{"compound": "a-Si0.77K0.23O1.66", "method": "r2SCAN+rVV10", "remark": "a learned potential made the glass", "harmonic heat capacity at 100 K [J/(g K)]": 0.305, "harmonic heat capacity at 150 K [J/(g K)]": 0.444, "harmonic heat capacity at 200 K [J/(g K)]": 0.557, "harmonic heat capacity at 250 K [J/(g K)]": 0.652, "harmonic heat capacity at 300 K [J/(g K)]": 0.731, "harmonic heat capacity at 400 K [J/(g K)]": 0.851}
{"compound": "a-Ta0.54Y0.29Zr0.17O2.12", "method": "r2SCAN+rVV10", "remark": "a learned potential made the glass", "harmonic heat capacity at 500 K [J/(g K)]": 0.400, "harmonic heat capacity at 600 K [J/(g K)]": 0.414}
{"compound": "amorphous Si3N4", "system": "F on N's site, mean over sites", "method": "DFT-HSE06", "remark": "this method failed its lab check in oxides; a learned potential made the glass; the carrier often lies away from the defect", "double donor level (+2/+1) above Ev [eV]": 1.60, "double donor level (+2/+1) below Ec [eV]": 2.61, "donor level (+1/0) above Ev [eV]": 0.61, "donor level (+1/0) below Ec [eV]": 3.60, "acceptor level (0/−1) above Ev [eV]": 2.90, "acceptor level (0/−1) below Ec [eV]": 1.31}
{"compound": "Co0.81Zr0.19 metallic glass", "method": "DFT-r2SCAN", "remark": "a learned potential made the glass", "harmonic heat capacity at 100 K [J/(g K)]": 0.231, "harmonic heat capacity at 150 K [J/(g K)]": 0.299, "harmonic heat capacity at 200 K [J/(g K)]": 0.331, "harmonic heat capacity at 250 K [J/(g K)]": 0.348, "harmonic heat capacity at 300 K [J/(g K)]": 0.358, "harmonic heat capacity at 400 K [J/(g K)]": 0.369}
{"compound": "Ni0.44Pt0.31B0.18P0.07 metallic glass", "method": "DFT-r2SCAN", "remark": "a learned potential made the glass; this method failed its lab check", "total thermal conductivity at 600 K [W/mK]": 12.6}
{"compound": "a-Si0.57Hf0.29Pb0.14O1.86", "method": "r2SCAN+rVV10", "remark": "a learned potential made the glass; this method failed its lab check; its conductivities tend to be low", "thermal conductivity at 600 K from Allen-Feldman theory [W/mK]": 0.632}
{"compound": "a-Sn0.36Zr0.26Mg0.2Ga0.18O1.71", "method": "r2SCAN+rVV10", "remark": "a learned potential made the glass; this method failed its lab check; its conductivities tend to be low", "thermal conductivity at 600 K from Allen-Feldman theory [W/mK]": 1.05}
{"compound": "amorphous As40Ge20Se40", "method": "r2SCAN+rVV10", "remark": "a learned potential made the glass; this method failed its lab check; its conductivities tend to be low", "Allen–Feldman thermal conductivity κAF at 300 K [W/mK]": 0.165, "thermal diffusivity κ/(ρc) at 300 K [mm²/s]": 0.118}